Simulation summary

Task: estimate the PBEsol result for neutral Co on the S site (Co_S) (5-fold site) in FeCo₈S₈ [No. 225] (calculated in a cell of 34 atoms).
Answer: density of states N(E) averaged over approximately E_F ± 0.4 eV 0.668 states/eV per atom, electron spin polarization in an energy window around E_F -1.85 %, net spin magnetization integrated over the cell 3.685 Bohr magnetons and largest local magnetic moment (spin contribution) 1.935 Bohr magnetons

Q: What does HSE06 give for the (010) surface of MgHg₂S₃ [No. 44] (6.1 Å thin film)?
A: The calculated energy gap is 2.49 eV.